Q: What does hybrid DFT (HSE06) give for a Ga vacancy near the interface of Al2O3 on GaN(0001) (1.6-Å depth in GaN relative to interface 2, (000-1) (N-polar) GaN face adjoining Al2O3, bonded to 4 N atoms) (remark: one site in one model; a metastable level; the defect moves or rebonds away from this site; this method missed its lab check)?
A: The thermodynamic charge transition level ε(+2/+1) referenced to the GaN valence band maximum is 1.88 eV, the (+2/+1) charge transition level below the CBM of GaN is 1.33 eV, the ε(+2/+1) − E_VBM, a-Al2O3 is 3.33 eV, the (+2/+1) charge transition level below the CBM of amorphous Al2O3 is 2.10 eV, the thermodynamic charge transition level ε(+2/0) referenced to the GaN valence band maximum is 1.52 eV and the thermodynamic charge transition level ε(+1/0) referenced to the GaN valence band maximum is 1.16 eV.